Crystal & Space group & Functional & Result & experiment \\
\hline
Ga1 Os2 Th2 & C2/c, no. 15 & r2SCAN+rVV10 & crystal density 14.07 g/cc; decomposition energy (negative if stable) -14 meV atom⁻¹; energy of cohesion 7.02 eV atom⁻¹; DOS at the Fermi level 0.63 per eV per atom & - \\
CdZn4Te4S & Imm2 & r2SCAN & crystal density 5.47 g/cc; decomposition energy (negative if stable) 29 meV atom⁻¹; energy of cohesion 2.52 eV atom⁻¹ & - \\
Al1 Cu8 Si2 & P-3m1, no. 164 & r2SCAN & crystal density 7.22 g/cc; decomposition energy (negative if stable) 40 meV atom⁻¹; energy of cohesion 4.09 eV atom⁻¹; DOS at the Fermi level 0.20 per eV per atom & - \\
hexagonal cesium manganese trifluoride & - & r2SCAN+U & crystal density 4.79 g/cc; decomposition energy (negative if stable) -17 meV atom⁻¹ & - \\
Ir3 Zn1 & Imm2, no. 44 & PBEsol & crystal density 19.21 g/cc; decomposition energy (negative if stable) 5 meV atom⁻¹; DOS at the Fermi level 0.46 per eV per atom & - \\
MgFeTi(PO4)3 & R3c & r2SCAN+U & crystal density 3.17 g/cc; decomposition energy (negative if stable) 3 meV atom⁻¹ & - \\
PrNi & Cmcm & r2SCAN & crystal density 7.44 g/cc; decomposition energy (negative if stable) -12 meV atom⁻¹; DOS at the Fermi level 0.78 per eV per atom & - \\
Ca1 Mg15 S32 Zn16 & I-4m2, no. 119 & r2SCANh & crystal density 3.02 g/cc; decomposition energy (negative if stable) 46 meV atom⁻¹ & - \\
C7 Sc5 W2 & C2/m, no. 12 & r2SCAN+rVV10 & crystal density 6.87 g/cc; decomposition energy (negative if stable) 48 meV atom⁻¹; energy of cohesion 7.11 eV atom⁻¹; DOS at the Fermi level 0.22 per eV per atom & - \\
alpha-niobium subcarbide & Pnma, no. 62 & r2SCAN+rVV10 & crystal density 7.83 g/cc; decomposition energy (negative if stable) -64 meV atom⁻¹; energy of cohesion 7.69 eV atom⁻¹; DOS at the Fermi level 0.20 per eV per atom & Nb2C (hexagonal, P63/mmc): cohesive energy 8.1 eV per atom (atomization energy from thermochemical data at 298 K); Nb2C (phase not stated): density 7.83 g/cm³ \\
Au5 Ca1 Mg1 & I-4m2, no. 119 & r2SCAN & crystal density 12.83 g/cc; decomposition energy (negative if stable) -10 meV atom⁻¹; energy of cohesion 3.56 eV atom⁻¹; DOS at the Fermi level 0.32 per eV per atom & - \\
G-phase Hf$_6$Ni$_{16}$Si$_7$ & - & r2SCAN & crystal density 10.10 g/cc; decomposition energy (negative if stable) -95 meV atom⁻¹; energy of cohesion 5.80 eV atom⁻¹; DOS at the Fermi level 0.50 per eV per atom & - \\
Ni4 U1 Zn1 & F-43m, no. 216 & r2SCAN & crystal density 11.20 g/cc; decomposition energy (negative if stable) -11 meV atom⁻¹; energy of cohesion 4.52 eV atom⁻¹; DOS at the Fermi level 1.06 per eV per atom & - \\
Ca3 Cu12 Ni1 O48 Sn16 & Fmm2, no. 42 & HSE06 & crystal density 6.68 g/cc; decomposition energy (negative if stable) 39 meV atom⁻¹ & - \\
Cd2 Li5 Sr3 & P4/mbm, no. 127 & r2SCAN+rVV10 & crystal density 2.91 g/cc; decomposition energy (negative if stable) 13 meV atom⁻¹; energy of cohesion 1.78 eV atom⁻¹; DOS at the Fermi level 0.68 per eV per atom & - \\
In2O2(TeO3) & P21/c & r2SCAN & crystal density 6.18 g/cc; decomposition energy (negative if stable) 23 meV atom⁻¹; energy of cohesion 4.22 eV atom⁻¹ & - \\